First-principles data

* YAg₂GaSi [Cmcm, No. 63]: LDA (remark: doubtful: it includes the strain energy of another functional's geometry) mixing enthalpy with respect to I4/mmm YAg₂Si₂ and I4/mmm YAg₂Ga₂ -7.768 meV/atom
* MgPbSSe [P4/mmm, No. 123], same cell size and shape as MgCdSSe: WC computed band gap 0.00 eV
* Na₆Ga₂As₃P [Cm, No. 8]: r²SCAN+D4 (remark: doubtful) direction-averaged hole mass mh (harmonic mean) 0.909 m_e
* BaAuSi₃ [I4mm, No. 107]: LDA E_f -0.49 eV/atom
* Na₂CdGeTe₂Se₂ [C2, No. 5]: GGA-PBEsol E_f -0.53 eV/atom
* Pt₅Li [C2/m, No. 12]: HSE volume 14.6 Å3/atom
* RbKGaF₅ [Pmmm, No. 47]: r²SCAN+D4 E_f -3.05 eV/atom
* ordered Sc₀.₈Ga₀.₂N [I4/m, No. 87]: PET-OMat-S (machine-learned potential) volume 11.3 Å3/atom